Crystal; System; Functional; Remark; ²⁹Si Fermi contact term [MHz]; b(²⁹Si) (A∥ = a + 2b) [MHz]
diamond cubic Si; Sn–F defect pair (Sn_Si–F_i), charge 0, spin 1/2, about Cs symmetry, nucleus: Si with 4 Si at 2.36 Å, 4.45 Å from the atom with the most spin, mean of 3 alike; DD-PBE0 on HSE06 geometries; "this charge is never the stable one; probably depends on the cell's size; the isotropic part lacks core polarization"; -31.5; 0.22